{"compound": "InAsS3 (010)", "space_group": "Cmc21, orthorhombic", "method": "r²SCAN+rVV10", "CBM depth below vacuum (semi-local functional) [eV]": 4.89, "semilocal ionisation potential IP = E_vac − E_V [eV]": 6.04}